DFT results

- rhombohedral Mo2MgLa4O12 (R-3): r2SCAN+U energy of formation -3.14 eV/atom
- Mg2VRh5B2 (P4/mbm), (100) surface: r²SCAN surface energy 2.15 J/m2
- trigonal CaAs2O6 (P-31m): Boltzmann equation in r2SCAN share of the lattice thermal conductivity that is tunnelling between modes at 300 K by the Boltzmann equation in r2SCAN 1.92 %, ratio of the best direction's lattice thermal conductivity to the worst's at 300 K by the Boltzmann equation in r2SCAN 2.80, lattice thermal conductivity in r2SCAN at 300 K in the worst direction 7.75 W/(m K), mean width of the phonons, as a share of their frequency, at 300 K by the Boltzmann equation in r2SCAN 0.85 %, mean lattice thermal conductivity at 300 K by the Boltzmann equation in r2SCAN 17.07 W/(m K)
- SrCoGa4 (Pmma): r²SCAN density 6.40 g/cm³, energy above competing phases 59 meV/atom, cohesive energy 3.33 eV/atom, states at Fermi level 0.33 per eV per atom
- FeCo2B (Pnma), (121) surface: r²SCAN surface energy 2.68 J/m2
- orthorhombic AlCdAsSe (Pca2_1): TASK calculated excess of the least direct gap over the band gap in TASK 0.00 eV
- orthorhombic dicalcium stannide (Ca2Sn) (Pnma), temperature: 300: HSE06 lattice thermal conductivity in its best direction at 300 K by the Boltzmann equation in HSE06 1.56 W/(m K), mean lattice thermal conductivity with one isotope of each element at 300 K by the Boltzmann equation in HSE06 1.41 W/(m K), share of the heat-carrying phonons' scattering that is by four-phonon collisions at 300 K by the Boltzmann equation in HSE06 6.2 %, free path beyond which half of the heat is carried at 300 K by the Boltzmann equation in HSE06 13.0 nm, lattice thermal conductivity along a at 300 K by the Boltzmann equation in HSE06 1.24 W/(m K), lattice thermal conductivity along b at 300 K by the Boltzmann equation in HSE06 1.56 W/(m K)
- monoclinic CuTi4O2 (C2/m): r²SCAN calculated band gap 0.00 eV
- orthorhombic CuSrO2 (Cmcm): r²SCAN density 5.34 g/cm³, energy above competing phases -10 meV/atom, cohesive energy 4.78 eV/atom; vs experiment: density = 5.32 g/cm³ (single crystal, X-ray density)
- rhombohedral In5AgS8 (R-3m): r2SCAN+rVV10 volume 22.8 Å³/atom
- orthorhombic Bi2Ge2S5 (Pnma): r2SCAN+rVV10, without spin-orbit coupling, over all directions mean electron mass 0.46 m_e
- orthorhombic ZnCuLa (Imma): r²SCAN net moment 0.00 μB/atom
- hexagonal Sc3GeN2 (P6_3/mmc): Boltzmann equation in r2SCAN share of the lattice thermal conductivity that is tunnelling between modes at 300 K by the Boltzmann equation in r2SCAN 3.00 %, mean width of the phonons, as a share of their frequency, in r2SCAN at 300 K 2.7 %
- (11-22) alpha-quartz beryllium difluoride surface: r²SCAN surface energy 0.84 J/m2
- La3Al2 (Immm), (112) surface: r²SCAN surface energy 0.85 J/m2
- Ti5Sn3O (P63/mcm): r²SCAN density 6.77 g/cm³, energy above competing phases 15 meV/atom, cohesive energy 4.90 eV/atom, states at Fermi level 0.61 per eV per atom